Computed values

transition-state theory on r2SCAN+rVV10 run on bare W(110), CF3C2H4SH adsorbed, 1.13 nm² cell finished: Arrhenius activation energy of molecular desorption (250 °C) = 1.92 eV, log10 of the prefactor of molecular desorption in s⁻¹ (250 °C) = 18.7, log10 of the rate constant of molecular desorption in s⁻¹ (150 °C) = -4.2, log10 of the rate constant of molecular desorption in s⁻¹ (250 °C) = 0.2, log10 of the rate constant of molecular desorption in s⁻¹ (350 °C) = 3.1, log10 of the rate constant of molecular desorption in s⁻¹ (450 °C) = 5.2
transition-state theory on optB88-vdW//r2SCAN+rVV10 run on amorphous Si3N4, surface groups: 4.3 NH2/nm² + 4.3 NH/nm², bis(ethylcyclopentadienyl)ruthenium adsorbed on a full inhibitor layer of CF3COOH (bound by CF3COOH + NH2* → C2O2F3* + NH3; 3.4 per nm²), less one molecule per cell,, surface cell area 1.16 nm² (remark: not checked against measurements; one patch of a glass that a learned potential made; the slab has a lower form; with estimated vibrations) finished: Arrhenius activation energy of molecular desorption (250 °C) = 1.01 eV, log10 of the rate constant of molecular desorption in s⁻¹ (150 °C) = 6.2, log10 of the rate constant of molecular desorption in s⁻¹ (250 °C) = 8.5, log10 of the rate constant of molecular desorption in s⁻¹ (350 °C) = 10.0
transition-state theory on optB88-vdW//r2SCAN+rVV10 run on methylated a-SiO2 (SiOCH model) with 2.8 Si-CH3 and 1.4 OH per nm², (2,4-dimethylpentadienyl)(ethylcyclopentadienyl)ruthenium adsorbed on a full inhibitor layer of bis(dimethylamino)dimethylsilane (bound by SiMe2(NMe2)2 + H* → SiC4H12N* + C2H7N; 0.7 per nm²), surface cell area 1.45 nm² (remark: not checked against measurements; one patch of a glass that a learned potential made; the slab may have a lower form; with estimated vibrations) finished: Arrhenius activation energy of molecular desorption (250 °C) = 0.86 eV, log10 of the rate constant of molecular desorption in s⁻¹ (150 °C) = 8.6, log10 of the rate constant of molecular desorption in s⁻¹ (250 °C) = 10.6, log10 of the rate constant of molecular desorption in s⁻¹ (350 °C) = 11.9
transition-state theory on optB88-vdW//r2SCAN+rVV10 run on non-crystalline Al2O3 with 7.2 surface OH groups per square nanometer, Mo(C6H6)2 adsorbed on a full inhibitor layer of bis(dimethylamino)dimethylsilane (bound by SiMe2(NMe2)2 + H* → SiC4H12N* + C2H7N; 1.8 per nm²), surface cell area 1.11 nm² (remark: not checked against measurements; a structure isn't fully relaxed; one patch of a glass that a learned potential made; the slab has a lower form; with estimated vibrations) finished: Arrhenius activation energy of molecular desorption (250 °C) = 0.69 eV, log10 of the rate constant of molecular desorption in s⁻¹ (150 °C) = 8.2, log10 of the rate constant of molecular desorption in s⁻¹ (250 °C) = 9.8, log10 of the rate constant of molecular desorption in s⁻¹ (350 °C) = 10.8
transition-state theory on r2SCAN+rVV10 run on non-crystalline HfO2 with 6.7 surface OH groups per square nanometer, methoxo(methyl)bis(methylcyclopentadienyl)hafnium adsorbed on a full inhibitor layer of trimethoxy(propyl)silane (bound by Si(nPr)(OMe)3 + H* → SiC5H13O2* + CH4O; 2.5 per nm²), surface cell area 1.19 nm² (remark: not checked against measurements; one patch of a glass that a learned potential made; with estimated vibrations) finished: Arrhenius activation energy of molecular desorption (250 °C) = 0.72 eV, log10 of the prefactor of molecular desorption in s⁻¹ (250 °C) = 18.8, log10 of the rate constant of molecular desorption in s⁻¹ (150 °C) = 10.2, log10 of the rate constant of molecular desorption in s⁻¹ (250 °C) = 11.8, log10 of the rate constant of molecular desorption in s⁻¹ (350 °C) = 12.9
transition-state theory on r2SCAN+rVV10 run on bare Cu(111), 1-octanethiol adsorbed, 1.48 nm² cell finished: Arrhenius activation energy of molecular desorption (250 °C) = 1.61 eV, log10 of the prefactor of molecular desorption in s⁻¹ (250 °C) = 19.1, log10 of the rate constant of molecular desorption in s⁻¹ (150 °C) = -0.1, log10 of the rate constant of molecular desorption in s⁻¹ (250 °C) = 3.6, log10 of the rate constant of molecular desorption in s⁻¹ (350 °C) = 6.1, log10 of the rate constant of molecular desorption in s⁻¹ (450 °C) = 7.8
transition-state theory on r2SCAN+rVV10 run on bare (0001) face of ruthenium, bis(ethylcyclopentadienyl)ruthenium adsorbed on a full inhibitor layer of C6H6 (bound by C6H6 → C6H6*; 2.5 per nm²), less one molecule per cell,, surface cell area 1.57 nm² (remark: not checked against measurements; with estimated vibrations) finished: Arrhenius activation energy of molecular desorption (250 °C) = 0.84 eV, log10 of the prefactor of molecular desorption in s⁻¹ (250 °C) = 18.2, log10 of the rate constant of molecular desorption in s⁻¹ (150 °C) = 8.2, log10 of the rate constant of molecular desorption in s⁻¹ (250 °C) = 10.2, log10 of the rate constant of molecular desorption in s⁻¹ (350 °C) = 11.5
transition-state theory on rev-vdW-DF2//r2SCAN+rVV10 run on bare (110) face of molybdenum, iodoethane adsorbed, surface cell area 1.12 nm² (remark: this method missed its lab check on desorption) finished: Arrhenius activation energy of molecular desorption (250 °C) = 1.33 eV, log10 of the rate constant of molecular desorption in s⁻¹ (150 °C) = 0.4, log10 of the rate constant of molecular desorption in s⁻¹ (250 °C) = 3.4, log10 of the rate constant of molecular desorption in s⁻¹ (350 °C) = 5.5, log10 of the rate constant of molecular desorption in s⁻¹ (450 °C) = 6.9
transition-state theory on HSE06-D3(BJ)//r2SCAN+rVV10 run on unpassivated, adsorbate-free p(2x2) Ge(100) with asymmetric surface dimers, B2H6 adsorbed, surface cell area 1.28 nm² (remark: not checked against measurements) finished: Arrhenius activation energy of molecular desorption (250 °C) = 0.38 eV, log10 of the rate constant of molecular desorption in s⁻¹ (150 °C) = 10.2, log10 of the rate constant of molecular desorption in s⁻¹ (250 °C) = 11.1, log10 of the rate constant of molecular desorption in s⁻¹ (350 °C) = 11.7, log10 of the rate constant of molecular desorption in s⁻¹ (450 °C) = 12.1
transition-state theory on r2SCAN+rVV10 run on bare WC(0001), ending in W, H2 adsorbed, 0.88 nm² cell (remark: not checked against measurements) finished: Arrhenius activation energy of molecular desorption (250 °C) = 0.45 eV, log10 of the prefactor of molecular desorption in s⁻¹ (250 °C) = 14.5, log10 of the rate constant of molecular desorption in s⁻¹ (150 °C) = 9.1, log10 of the rate constant of molecular desorption in s⁻¹ (250 °C) = 10.2, log10 of the rate constant of molecular desorption in s⁻¹ (350 °C) = 10.9, log10 of the rate constant of molecular desorption in s⁻¹ (450 °C) = 11.4